Ba3GeO5 in P4/ncc
functional: r²SCAN
highest phonon frequency ω_max: 769 1/cm
⟨ωph⟩: 262 1/cm
equivalent Debye temperature for the first phonon frequency moment: 502 K
largest phonon DOS gap: 276 1/cm
E_ZPE: 48.6 meV/atom
specific heat cv at 298 K: 0.336 kJ/(kg K)